Calculated properties

Crystal; Space group; Theory; Remark; Elastic stiffness C11 [GPa]; Elastic stiffness C12 [GPa]; Elastic stiffness C44 [GPa]
Y-Ag compound YAg3; Pm-3n, #223; r²SCAN; elastically unstable; 179; 45.3; -14.2